Computed values

[vdW-DF3-opt2] KIrCdH6 [R3m, rhombohedral]: cell volume per atom = 12.8 Å³ per atom